| Formula | Symmetry | Theory | Bulk modulus B0 [GPa] |
|---|---|---|---|
| TiTa5C6 | C2/m | r2SCAN | 327 |